Relaxed structures from a DFT study of the gas-phase protolysis Ni(CH2CHCH2)2 + PH3 → Ni(CH2CHCH2)(PH2) + CH3CHCH2

They can include metastable forms and fragments. Learned potentials proposed many of the starting structures.

A free molecule (3 C, 7 H, 1 Ni and 1 P atoms, singlet), relaxed in ωB97X-D3(BJ):
12
pbc="F F F"
Ni -0.068 0.438 0.769
C 0.206 -0.67 -0.775
H 1.216 -0.862 -1.144
H -0.388 -1.571 -0.574
C -0.461 0.537 -1.173
H 0.097 1.294 -1.738
C -1.634 0.909 -0.524
H -2.049 1.91 -0.665
H -2.323 0.147 -0.136
P 1.345 -0.323 2.182
H 2.65 -0.073 1.694
H 1.408 -1.734 2.084

The products' complex (6 C, 13 H, 1 Ni and 1 P atoms, singlet), relaxed in ωB97X-D3(BJ):
21
pbc="F F F"
Ni -0.25 0.388 -0.169
C 0.281 2.261 -0.583
H -0.116 2.39 -1.596
H 0.093 3.096 0.096
C 1.429 1.454 -0.38
H 2.011 1.574 0.542
C 1.575 0.283 -1.129
H 1.199 0.239 -2.159
H 2.363 -0.432 -0.879
C 0.765 -1.96 1.265
H 1.815 -1.639 1.185
H 0.766 -3.047 1.458
C -0.017 -1.658 0.009
H 0.403 -2.044 -0.925
C -1.358 -1.316 0.028
H -1.966 -1.404 -0.877
H -1.908 -1.293 0.974
P -2.017 1.341 0.762
H -3.129 0.678 0.181
H 0.319 -1.461 2.139
H -2.258 2.549 0.058
